DFT results

## Y3Ni2Ag3 (P-62m), +2% biaxial strain in the (0001) plane, other dimensions held
DFT-r2SCAN results
elastic strain energy: 9.276 meV/atom
average in-plane stress (tensile positive): 3.461 GPa

## CO2 (Pa-3), +3% uniaxial strain along [110], other dimensions held
PET-OMat-S+D3(BJ) (machine-learned potential) results
elastic strain energy: 0.433 meV/atom
tension-positive uniaxial stress: 0.315 GPa

## Ag3Ru4 (R-3m), under biaxial strain of -1% in the (0001) plane
PET-MAD-S 1.6 (machine-learned potential) results
elastic strain energy: 4.694 meV/atom
average in-plane stress (tensile positive): -5.163 GPa

## Ag2SiO3 (silver metasilicate) (P2_12_12_1), under biaxial strain of -0.75% in the (001) plane
SevenNet-l3i5 (machine-learned potential) results
elastic strain energy: 0.331 meV/atom
average in-plane stress (tensile positive): -0.502 GPa

## ordered Mg3PdAl0.5Ga0.5 (Pmm2), [010] axis strained by +1%, remaining dimensions unchanged
DFT-HSE06 results
remark: doubtful
elastic strain energy: 0.525 meV/atom

## C4H10N4O2 (P2_1/c), +3.6% [010]/[001] shear strain
r2SCAN+D3(BJ) results
elastic strain energy: 0.291 meV/atom
shear component of the stress tensor: 0.366 GPa

## D019 trititanium aluminide, under biaxial strain of -1% in the (11-20) plane
DFT-r2SCAN results
elastic strain energy: 2.306 meV/atom
average in-plane stress (tensile positive): -2.307 GPa

## CuCrO4 (Cmcm), -0.8% uniaxial strain along [100]
PET-OMat-S (machine-learned potential) results
elastic strain energy: 0.314 meV/atom
tension-positive uniaxial stress: -1.020 GPa

## SrLaCu2Ge12 (I4/mmm), +1% biaxial strain in the (100) plane
PET-OMat-S (machine-learned potential) results
elastic strain energy: 0.398 meV/atom
average in-plane stress (tensile positive): 0.324 GPa

## Fe3Al (triiron aluminide) (I4/mmm), -3% biaxial (001) strain at constant perpendicular cell length
EAM (force field) results
elastic strain energy: 24.53 meV/atom
average in-plane stress (tensile positive): -10.92 GPa

## In4SnSe8 (R3m), [1-100] axis strained by +3%, remaining dimensions unchanged
PET-OMAD-S (machine-learned potential) results
elastic strain energy: 4.819 meV/atom
tension-positive uniaxial stress: 1.876 GPa

## InAl5As5Sb (Cm), -0.8% uniaxial strain along [010]
PET-OMat-S (machine-learned potential) results
elastic strain energy: 0.466 meV/atom
tension-positive uniaxial stress: -0.730 GPa